Computed values

Pt₅AuZn₂ intermetallic in Pbam, no. 55
functional: r²SCAN
unscreened Drude plasma energy: 4.61 eV
minimum unscreened plasma energy over polarizations: 4.15 eV
LSPR quality factor −ε′/ε″ (λ = 633 nm): 0.09
solar absorptance of an opaque sample: 33 %
fraction of daylight transmitted by a 10-nm-thick film: 15 %
hyperbolic spectral bandwidth Δ(ħω): 0.00 eV

C₁₆H₁₁F₃N₂O₃ in P1̄, no. 2
functional: r2SCAN+rVV10
effective mass of holes at an angle of 6° to [110]: 8.5 m₀
effective mass of holes at an angle of 22° to [11̄1]: 26 m₀